DFT results

When a Cl atom (bonded to 3 Mo of the surface; one of 4 alike) of reacted WCl5 (split into ClW (on Mo) and 4 × Cl (on Mo)) on bare Mo(110) (coverage 0.89 per nm²) is calculated with PBEsol ΔSCF on r²SCAN+rVV10 geometries (remark: its lab check passed, but had no case like this; other products may be lower), the Cl 2p3/2 core-level binding energy (CLBE, Fermi-level reference, aligned to one measured peak) is 199.45 eV. When a Cl atom (bonded to Ti, and to Mg of the surface; one of 4 alike) of intact adsorbed TiCl4 on bare MgO(100) surface (areal coverage of 0.71 per square nanometer) is calculated with r²SCAN ΔSCF on r²SCAN+rVV10 geometries (remark: its lab check passed, but had no case like this; a bond of the surface opens), the binding energy Eb of the chlorine 2p3/2 level with respect to the vacuum level of the surface without adsorbates (calibrated to one measured line) is 203.33 eV. When a Cl atom (bonded to Zr) of intact adsorbed ZrCl4 on pristine monoclinic HfO2(-111) (areal coverage of 0.76 per square nanometer) is calculated with PBEsol ΔSCF on r²SCAN+rVV10 geometries (remark: its lab check passed, but had no case like this; partly dissociated, with a bond stretched by over 18%), the binding energy Eb of the chlorine 2p3/2 level with respect to the vacuum level of the surface without adsorbates (calibrated to one measured line) is 203.82 eV. We ran r²SCAN ΔSCF on r²SCAN+rVV10 geometries on a Cl atom (in AlCl2; bonded to Al; accepting an H bond from N; one of 2 alike) of the adsorbed product of the step N-H* + AlCl3 → N-AlCl2* + HCl on (0001) face of beta-Si3N4 bearing 6.0 NH2 and 6.0 NH species per square nanometre (areal coverage of 0.67 per square nanometer) (remark: its lab check passed, but had no case like this; the product may have lower forms) and found that its binding energy Eb of the chlorine 2p3/2 level with respect to the vacuum level of the surface without adsorbates (calibrated to one measured line) is 202.68 eV. When a surface Cl atom (bonded to Al of the adsorbate; 2.5 Å above the adsorbate-free surface's top heavy atom) beside reacted AlMe2Cl (split into CH3AlCl2 (with Cl from the slab, with no bond to the surface) and CH3 (on Si)) on Si(100)-(2×1), with one Cl on each dimer atom (coverage 0.85 per nm²) is calculated with r²SCAN ΔSCF on r²SCAN+rVV10 geometries (remark: its lab check passed, but had no case like this; other products may be lower), the binding energy Eb of the chlorine 2p3/2 level with respect to the vacuum level of the surface without adsorbates (calibrated to one measured line) is 204.59 eV. When a Cl atom (bonded to In of the surface) of the adsorbed product of the step HfCl4 → HfCl3* + Cl* on bare InP(110) (coverage 0.68 per nm²) is calculated with HSE06 ΔSCF on r²SCAN+rVV10 geometries (remark: its lab check passed, but had no case like this; the product may have lower forms), the binding energy Eb of the chlorine 2p3/2 level with respect to the vacuum level of the surface without adsorbates (calibrated to one measured line) is 202.50 eV. We ran r²SCAN ΔSCF on r²SCAN+rVV10 geometries on a Cl atom (bonded to Si of the surface; one of 2 alike) of reacted SnCl4 (split into Cl2Sn (on Ni and Si) and 2 × Cl (on Si)) on clean (010)-oriented NiSi surface (Pnma convention, b shorter than a and c) (areal coverage of 0.89 per square nanometer) (remark: its lab check passed, but had no case like this; the thin slab distorts; the surface is metastable, as it has a lower form; other products may be lower) and found that its Cl 2p3/2 core-level binding energy (CLBE, Fermi-level reference, aligned to one measured peak) is 198.73 eV. When a Cl atom (bonded to Al) of intact adsorbed AlCl3 on pristine Ir(111) (areal coverage of 0.98 per square nanometer) is calculated with RPBE ΔSCF on r²SCAN+rVV10 geometries (remark: its lab check passed, but had no case like this), the Cl 2p3/2 core-level binding energy (CLBE, Fermi-level reference, aligned to one measured peak) is 198.22 eV.